Computed values

- Li4B4TeSSe6 (P1): HSE06 mean atomic volume 17.7 Å³/atom